First-principles data

crystal  symmetry  functional  hole mass (at 16° from a) [m_e]  hole mass (at 16° from the normal to the ab plane) [m_e]
C16H15NO8  P-1  r2SCAN+rVV10  5.1  8.3